Crystal  Symmetry  Case  Theory  Remark  Result
Ca$_{3}$PtSr  Pm$\bar{3}$m  Ag on the Pt site, 12.5% Ag-doped  DFT (PBEsol)  -  electronic DOS in a window of about ±0.4 eV centered on the Fermi energy 0.688 states/eV per atom
CoCuAl  F-43m  -  rMS-RPBEl  -  electronic DOS in a window of about ±0.4 eV centered on the Fermi energy 1.059 states/eV per atom
GeLa$_{2}$Pd$_{4}$Sn$_{3}$  C222  Mg on the Sn site (4-fold site), site fraction 1/9  DFT (PBEsol)  -  electronic DOS in a window of about ±0.4 eV centered on the Fermi energy 0.576 states/eV per atom
CoIrMg$_{2}$Sn$_{2}$  P$\bar{4}$m2  -  DFT-LDA  -  electronic DOS in a window of about ±0.4 eV centered on the Fermi energy 0.538 states/eV per atom
Al$_{3}$BaCu$_{2}$  Cmcm  -  HSE06 hybrid DFT  -  electronic DOS in a window of about ±0.4 eV centered on the Fermi energy 0.221 states/eV per atom
Ac$_{4}$Cl$_{5}$Co  C2/m  -  r2SCAN meta-GGA  -  electronic DOS in a window of about ±0.4 eV centered on the Fermi energy 0.378 states/eV per atom
GeMo$_{2}$Si$_{5}$Ti  C2  -  DFT-LDA  -  electronic DOS in a window of about ±0.4 eV centered on the Fermi energy 0.372 states/eV per atom
Hf$_{5}$S$_{3}$Se$_{5}$Te$_{2}$  P3m1  Br on the Se site (site 2 of 5), site fraction 1/15  HSE06+D3(BJ)  -  electronic DOS in a window of about ±0.4 eV centered on the Fermi energy 0.180 states/eV per atom
MoN  P63/mmc  neutral Mo vacancy (site 2 of 2), 32-atom cell  DFT (PBEsol)  -  electronic DOS in a window of about ±0.4 eV centered on the Fermi energy 0.394 states/eV per atom
HfRh$_{2}$Si$_{2}$Ti  Pmn2$_{1}$  -  vdW-DF-cx  -  electronic DOS in a window of about ±0.4 eV centered on the Fermi energy 0.682 states/eV per atom; mixing energy relative to TiRhSi and HfRhSi in the Pnma structure 6.05 meV atom⁻¹
Co3ZnGa2  P4/mmm  Al substituting for Co (next to 8 Ga), 1 in 12  DFT (PBEsol)  doubtful: the average over energy may be far from the value at the Fermi level itself, and can even change the other way  electronic DOS in a window of about ±0.4 eV centered on the Fermi energy 0.595 states/eV per atom
Hf$_{3}$Se$_{5}$Sn$_{2}$Te$_{5}$  P1  neutral vacancy on the Te sublattice (site 3 of 5), 30 atoms per supercell  r2SCAN+D3(BJ)  -  electronic DOS in a window of about ±0.4 eV centered on the Fermi energy 0.220 states/eV per atom
C$_{4}$OTi$_{5}$  R$\bar{3}$m  -  HSE06 hybrid DFT  -  electronic DOS in a window of about ±0.4 eV centered on the Fermi energy 0.292 states/eV per atom
Pb$_{8}$Sc$_{5}$Zr$_{3}$  Cm  -  MS-B86bl  -  electronic DOS in a window of about ±0.4 eV centered on the Fermi energy 0.583 states/eV per atom
Co$_{4}$GaGe$_{3}$Y$_{2}$  P$\bar{4}$m2  -  r2SCAN+rVV10  -  electronic DOS in a window of about ±0.4 eV centered on the Fermi energy 0.723 states/eV per atom
Nb$_{2}$PtS$_{8}$Ti  P3m1  neutral Pt antisite on the S site (site 2 of 8), 36 atoms per supercell  GFN1-xTB (tight binding)  -  electronic DOS in a window of about ±0.4 eV centered on the Fermi energy 0.810 states/eV per atom
La$_{2}$Sb  P4/nmm  neutral vacancy on the La sublattice (5-fold site), 24 atoms per supercell  DFT-LDA  -  electronic DOS in a window of about ±0.4 eV centered on the Fermi energy 1.227 states/eV per atom
cubic strontium ferrate(IV)  -  Ru on the Sr site, site fraction 1/8  HSE06 hybrid DFT  -  electronic DOS in a window of about ±0.4 eV centered on the Fermi energy 0.089 states/eV per atom; spin polarization near the Fermi level 99.87 %; net spin magnetisation per cell 34 μ_B; largest local spin magnetic moment μ$_{spin}$ 3.819 μ_B
AlCu$_{3}$  Pm$\bar{3}$n  Pb on the Al site, site fraction 1/8  r2SCAN meta-GGA  -  electronic DOS in a window of about ±0.4 eV centered on the Fermi energy 0.246 states/eV per atom
BiGa$_{5}$Sr$_{5}$  P$\bar{6}$m2  neutral vacancy on the Sr sublattice (5-fold site), 33 atoms per supercell  r2SCAN meta-GGA  -  electronic DOS in a window of about ±0.4 eV centered on the Fermi energy 0.316 states/eV per atom
Ca$_{2}$IrPd$_{3}$Sn$_{4}$  P$\bar{4}$m2  In on the Sn site (site 1 of 3), site fraction 1/16  r2SCAN meta-GGA  -  electronic DOS in a window of about ±0.4 eV centered on the Fermi energy 0.436 states/eV per atom
Mg7TiH16  Fm-3m  -  TPSS  -  electronic DOS in a window of about ±0.4 eV centered on the Fermi energy 0.091 states/eV per atom; largest local spin magnetic moment μ$_{spin}$ 1.118 μ_B
gold (Au)  Im$\bar{3}$m  Sn on a lattice site, site fraction 1/54  WC  -  electronic DOS in a window of about ±0.4 eV centered on the Fermi energy 0.316 states/eV per atom
AlCu$_{2}$GaSc$_{4}$  R$\bar{3}$m  Si on the Al site, site fraction 1/4  HSE06 hybrid DFT  -  electronic DOS in a window of about ±0.4 eV centered on the Fermi energy 0.456 states/eV per atom
Ga$_{2}$MgZn$_{6}$  Immm  neutral interstitial Ga, 27 atoms per supercell  HSE06 hybrid DFT  -  electronic DOS in a window of about ±0.4 eV centered on the Fermi energy 0.253 states/eV per atom
CuLa$_{4}$O$_{7}$  C2/m  Ba on the La site (8-fold site), site fraction 1/12  HSE06 hybrid DFT  doubtful: the cell isn't fully relaxed  electronic DOS in a window of about ±0.4 eV centered on the Fermi energy 0.035 states/eV per atom
L12 Co$_{3}$Ti  Pm$\bar{3}$m  Ca on the Ti site, site fraction 1/8  DFT (PBEsol)  -  electronic DOS in a window of about ±0.4 eV centered on the Fermi energy 1.241 states/eV per atom; spin polarization near the Fermi level -53.29 %; net spin magnetisation per cell 23.11 μ_B; largest local spin magnetic moment μ$_{spin}$ 1.124 μ_B
Co$_{12}$TaTiW$_{2}$  Amm2  Hf on the W site (site 1 of 2), site fraction 1/4  SOGGA11  -  electronic DOS in a window of about ±0.4 eV centered on the Fermi energy 1.095 states/eV per atom
Ti2Mo2N3  I4/mmm  neutral N vacancy (next to 4 Mo and 2 Ti), 35-atom cell  r2SCAN+SOC  -  electronic DOS in a window of about ±0.4 eV centered on the Fermi energy 0.461 states/eV per atom
Co7Cu  Fm-3m  -  r2SCAN meta-GGA  -  electronic DOS in a window of about ±0.4 eV centered on the Fermi energy 0.889 states/eV per atom; spin polarization near the Fermi level -70.80 %; largest local spin magnetic moment μ$_{spin}$ 1.921 μ_B
AgAuMg$_{2}$  Fm$\bar{3}$m  Cd on the Mg site, site fraction 1/16  HSE06 hybrid DFT  -  electronic DOS in a window of about ±0.4 eV centered on the Fermi energy 0.236 states/eV per atom
BiZr$_{8}$  I4/mmm  neutral interstitial Bi, 27 atoms per supercell  DFT (PBEsol)  -  electronic DOS in a window of about ±0.4 eV centered on the Fermi energy 1.065 states/eV per atom